amorphous In-Zn-O with In:Zn = 1:1, O atom (bonded to 3 In; 3.19 Å from the defect) at interstitial H (charge -1; as a hydroxyl; nearest metals Zn at 2.3 Å, Zn at 2.5 Å, In at 2.8 Å, Zn at 3.3 Å and In at 3.3 Å); HSE06 on r2SCAN geometries (remark: such values missed their lab check; a learned potential made the glass; it may ionize in a larger cell; metals trap two of the electrons, and in HSE06 such forms are almost never as stable as charge +1); nuclear quadrupole coupling constant C_Q of ¹⁷O 5.61 MHz
reaction HfCp(NH)Cl3* → HfCp(NH)Cl2* + Cl* on Hf/N-terminated HfN(100); rev-vdW-DF2 (remark: the saddle has no imaginary mode on a rigid slab); hafnium-chlorine distance in the activated complex (bond being broken) 4.14 Å; net charge on the adsorbate at the saddle point (Bader partitioning) -1.56 e; ZPE correction to the forward barrier -0.01 eV
bare m-ZrO2(-111) surface, C atom (bonded to O and W, and to O of the surface) of intact adsorbed W(CO)6, surface concentration Γ = 0.75 nm⁻²; HSE06 ΔSCF on r2SCAN+rVV10 geometries (remark: its lab check passed, but had no case like this; less sure, as electrons probably drifted into a level that the hole pulls down); C 1s binding energy (referenced to the vacuum level of the adsorbate-free surface, calibrated to one measured line) 292.38 eV
amorphous Ga-Zn-O with Ga:Zn = 1:5, O atom (bonded to 1 Ga and 2 Zn; 2.94 Å from the defect) at an O vacancy holding two H (charge 0; as two H on metals; the missing O was bonded to 1 Ga and 3 Zn; nearest metals Ga at 1.8 Å, Zn at 2.0 Å, Zn at 2.7 Å, Zn at 2.8 Å and Zn at 3.1 Å); LAK on r2SCAN geometries (remark: such values missed their lab check; a learned potential made the glass); nuclear quadrupole coupling constant C_Q of ¹⁷O 5.12 MHz